Simulation summary

At the rev-vdW-DF2 level, solid In(CH2SiMe3)3 (CH2SiMe3 has SMILES C[Si](C)(C)[CH2-]) (molecular crystal in the P1̄ structure, primitive cell of 2 formula units) (remark: this method missed its lab check on differences between like compounds) shows a zero-point energy change on sublimation of -5.7 kJ mol⁻¹.
According to rev-vdW-DF2 with spin-orbit coupling, a bilayer of WSSe (S-W-Se from the bottom) on WSSe (Se-W-S from the bottom) midway between AbA BcB and AbA CaC stacking (sites labeled bottom to top, uppercase for anions, carriers induced equally by top and bottom gates, Fermi-Dirac occupations at 300 K, frozen geometry) (remark: not checked against measurements) has a change in electronic free energy on switching from AbA BcB stacking at a fixed doping of 3×10¹³ holes per square centimetre of 17.91 meV per unit cell, a change in electronic free energy on switching from AbA BcB stacking at a fixed doping of 1×10¹³ holes per square centimetre of 17.26 meV per unit cell, a change in electronic free energy on switching from AbA BcB stacking at a fixed doping of 0.3×10¹³ holes per square centimetre of 16.95 meV per unit cell, an electronic free energy relative to AbA BcB stacking with no carriers of 16.81 meV per unit cell, an electronic free energy F_el referenced to AbA BcB stacking at a sheet electron density of 0.3×10¹³ cm⁻² of 16.83 meV per unit cell and an electronic free energy F_el referenced to AbA BcB stacking at a sheet electron density of 1×10¹³ cm⁻² of 16.85 meV per unit cell.
According to PBE0-D3(BJ)//ωB97X-D3(BJ), dissociative ionization of gaseous GeFCl₃ into GeCl₃ + F⁺ + 2 e⁻ by electron impact (remark: not checked against measurements) has a reaction threshold energy from thermochemistry at 0 K of 22.33 eV.
At the LDA level, B4 Al₀.₇₅Sc₀.₂₅N with 2.08% As occupancy of the anion site (stress-free, Al₃₆Sc₁₂N₄₇As SQS supercell, one configuration) (remark: the same calculation in r2SCAN+rVV10 missed its lab check) shows a thickness-mode electromechanical coupling coefficient kt² of 17.2 %.
According to optB88-vdW//rev-vdW-DF2, the reaction Al(N(CH3)2)2Cl* → Al(N(CH3)2)2* + Cl* on Al-terminated RuAl(100) (remark: the same calculation in rev-vdW-DF2 missed its lab check) has an activation energy from the adsorbed reactant of 0.71 eV and a transition-state energy relative to the gas-phase reactant of -2.55 eV.
At the GGA-PBEsol level, a palladium-for-germanium substitution (Pd_Ge) in zinc-blende GeSi (ordered host, defect in charge state 0) (remark: rough, as its electronic state depends on the k-points) shows a palladium–silicon distance for the 4 closest silicon neighbors of 2.33 Å.
According to r2SCAN-D4//ωB97X-D3(BJ), the reaction RhBr₃(g) → RhBr₂(g) + Br(g) (remark: not checked against measurements; a ground state's spin is unsure) has a bond dissociation energy at 0 K of 1.99 eV.
At the LDA level, rutile TiO₂ codoped with 1 Zn_Ti and 2 Sb_Ti per 8 f.u. (Imm2 symmetry, lowest in energy of the configurations tested, relaxed at zero stress, axes as in ideal rutile (a ≤ b)) (remark: not checked against measurements; the cell is polar, so this may be a frozen ferroelectric's response; undoped rutile TiO2 comes out much too soft; includes local shifts around the defects) shows an ionic polarisation using formal charges of 4.7 μC/cm2.
At the harmonic transition-state theory on RPBE//rev-vdW-DF2 level, Mo(NH₃)F₄* → Mo(NH₂)F₄* + H* on the Mo/N-terminated β-Mo₂N(001) surface shows a log10(k_f/s⁻¹) at 200 °C of 1.0, a log10(k_f/s⁻¹) at 300 °C of 2.9, a log10(k_f/s⁻¹) at 400 °C of 4.3 and a log10 of the backward rate constant in site⁻¹ s⁻¹ at 300 °C and unit coverages of 0.1.
At the r²SCAN level, a Zn atom (bonded to 4 O; 3.27 Å from the defect) at interstitial H (charge -1; as a hydroxyl; nearest metals In at 2.4 Å, Zn at 2.5 Å, Zn at 2.6 Å, Zn at 2.8 Å and Zn at 2.9 Å) in non-crystalline In-Zn oxide of metal composition In:Zn = 1:3 (remark: not checked against measurements; a learned potential made the glass; it may ionize in a larger cell; metals trap two of the electrons, and in HSE06 such forms are almost never as stable as charge +1; includes a lasting rearrangement of the glass; without the cell's charged background, about 0.2 eV higher per unit of positive charge; with the core hole its sign may differ) shows an initial-state chemical shift of the Zn 1s binding energy from its mean in the defect-free film of -0.13 eV and a defect-induced initial-state shift in the Zn 1s binding energy of the same atom of -0.02 eV.
According to PBE0-D3(BJ)/SMD//B3LYP-D4, Ga–As bond cleavage in Ga(OH)₂(H₂O)-AsH₂ (a cluster model of GaAs) by HF in aqueous solution (extra explicit waters: 3, etchant: 1 M, path: new group binds to the metal first) (remark: this method missed its lab check; includes the metal's uptake of water; the metal may hold too few waters) has a Gibbs energy ΔG of the post-reactive complex relative to the reactants at infinite separation (25 °C) of -9.6 kJ mol⁻¹.
According to HSE06 on r2SCAN+rVV10 geometries, antipolar orthorhombic Pbca ZrO₂ with a titanium cation fraction of 6.25% (lattice-matched to the polar phase's (111) plane under -2% biaxial strain, own minimum-energy orientation, cation disorder from a single Zr₃₀Ti₂O₆₄ SQS) (remark: not checked against measurements) has a theoretical band gap (counting any defect levels) of 4.73 eV.
According to r2SCAN ΔSCF on r2SCAN+rVV10 geometries, a surface Hf atom (bonded to 6 O, and to O of the adsorbate; 1.3 Å below the adsorbate-free surface's top heavy atom; one of 2 alike) beside intact adsorbed hexafluoroacetylacetone (enol) on clean m-HfO₂(1̄11) (surface concentration Γ = 0.76 nm⁻²) (remark: its lab check passed, but had no case like this; at best metastable, as a reacted form is lower; less sure for a transition metal in a compound) has a binding energy offset of the hafnium 4f7/2 photoemission peak from the substrate's own peak of -0.06 eV, an initial-state term of ΔE_B(Hf 4f7/2) relative to the substrate line of -0.13 eV and a ΔBE_final(Hf 4f7/2) vs. substrate peak of 0.07 eV.
At the HSE level, V_N near the Al₂O₃/GaN(0001) interface (in GaN, 0.9 Å from interface 2 (GaN (0001̄), N face, against Al₂O₃), 1 Al + 3 Ga neighbours) (remark: one site in one model) shows a net spin magnetic moment in charge state -1 of 0.00 μB and a shortest Ga-Ga distance across the vacancy in charge state -1 of 2.59 Å.
At the r2SCAN+rVV10 level, Pca2₁ Hf₀.₅Zr₀.₅O₂ with Y on 12.5% and Ta on 12.5% of the cation sites (stress-free, Hf₁₂Zr₁₂Y₄Ta₄O₆₄ SQS supercell, one configuration) shows an ε_r^S (static, mean) of 24.1, a static dielectric tensor component ε_11 at fixed strain, with 1 along the long axis a of 21.0, a constant-strain static dielectric constant, b-axis component of 26.2 and a clamped static relative permittivity along the polar axis c of 25.1.
At the PBEsol (partly with r2SCAN force constants) + T-matrix and Boltzmann transport level, an interstitial silicon atom (Siᵢ) in Ge (q = +2, defect density 1×10²⁰ cm⁻³, without phonon-carrier scattering) (remark: the same calculation in r2SCAN missed its lab check on dopants that give free carriers; from a small supercell, whose images affect the defect strongly; the host's gap nearly or wholly closes in this functional) shows a phonon thermal conductivity at 300 K including only the defect's force-constant perturbation and not its mass of 37.9 W/(m K).
According to scalar-relativistic MP2, the isolated neutral Ir–Pt diatomic system (lowest electronic state found, head-on collision, vs. center-of-mass energy) (remark: not checked against measurements; lacks spin-orbit coupling, which matters here) has a minimum internuclear distance at a collision energy of 30 eV of 1.468 Å, a minimum internuclear distance at a collision energy of 100 eV of 1.236 Å and a minimum internuclear distance at a collision energy of 300 eV of 1.012 Å.
According to HSE06 ΔSCF on r2SCAN geometries, an O atom (of a hydroxyl; neighbours Ga at 1.90 Å (which has 4 O), Ga at 2.03 Å (5 O); H at 0.978 Å; 0.98 Å from the defect) at interstitial H (charge +1; as a hydroxyl; nearest metals Ga at 2.3 Å, Ga at 2.4 Å, In at 2.6 Å, Ga at 3.0 Å and Ga at 3.0 Å) in amorphous InGaZnO₄ cooled from the melt at 3 K/ps (remark: a learned potential made the glass; without the cell's charged background, about 0.2 eV higher per unit of positive charge) has an O 1s BE shift vs. mean O BE of the defect-free film of 1.35 eV.
According to r²SCAN, a zinc-for-aluminum substitution complexed with a missing oxygen atom (Zn_Al–v_O) in α-Al₂O₃ (space group R3̄c, rhombohedral) (defect charge of -1) has a q_Bader(Al) for one atom 2.2 Å from the defect center (lower of 2 distinct values at this distance) of 2.41 e, a net Bader charge of one aluminum atom located 2.2 Å from the center of the defect, for the higher-valued of 2 kinds of site there of 2.48 e, an Al Bader charge (one atom, 2.4 Å from the defect center) of 2.47 e, an average Bader charge of 2 O atoms 2.4 Å from the defect center of -1.60 e, an average Bader charge of 2 O atoms 2.5 Å from the defect center of -1.64 e and an O Bader charge (one atom, 2.7 Å from the defect center) of -1.70 e.
At the rev-vdW-DF2 level, MoO₂Br₂(a) → MoOBr₂(a) + O(a) on the Mo(110) surface with a preadsorbed bromine density of 3.6 atoms/nm² (simulation cell of 1.12 nm² in the surface plane) (remark: this method missed its lab check on clean surfaces' barriers; the layer rearranges into a higher form than its reference, and a lower one may exist; it may split as it lands) shows an activation energy from the adsorbed reactant of 0.72 eV.
According to HISS, a near-interface V_O at the 4H-SiC(112̄0)/SiO₂ interface (within a-SiO₂, 4.9 Å beyond interface 1, first shell of 2 Si) (remark: one site in one model; not converged with the cell's size; the same calculation in HSE06 missed its lab check) has an E(+2/0) − E_V in terms of the 4H-SiC valence band edge of 1.81 eV.
At the GGA-PBEsol level, the close-packed B-type step (triangular microfacet) on the (111) surface of Al₃Sc (L12 structure, unreconstructed, one layer high, from the vicinal (221) surface with terraces 8.3 Å wide, lowest-energy edge termination in PBEsol at midway chemical potentials, whose least coordinated atom is Sc with 7 neighbours, with 0.33 more Sc atoms per period than the crystal and its terraces would have, mean over the Al atoms with 11 neighbours within 3.46 Å) shows a displacement u_⊥ from the bulk lattice site (normal to the vicinal plane, positive outwards) of 0.11 Å and a mean signed deviation of bond lengths from their bulk values of 0.8 %.
At the r2SCAN+rVV10 level, one Zr atom on free-standing monolayer 1H-WS2 with one S vacancy in the upper face (where it lands from below) shows a Bader charge of Zr of 1.37 e, a Hirshfeld magnetic moment of Zr of 1.56 μB, a N↑ − N↓ of 2 μB, a shortest Zr–S distance d_min of 2.44 Å and a shortest Zr–W distance d_min of 3.19 Å.
According to a collision-limit estimate on r2SCAN-D4//PBE0-D3(BJ), the gas-phase reaction TeHEt → TeH + Et (remark: not checked against measurements; spin-orbit coupling is treated only roughly) has an upper limit of log10 k∞ (k∞ in s⁻¹) at 200 °C of -3.3, an upper limit of log10 k∞ (k∞ in s⁻¹) at 300 °C of 0.4 and an upper limit of log10 k∞ (k∞ in s⁻¹) at 400 °C of 2.9.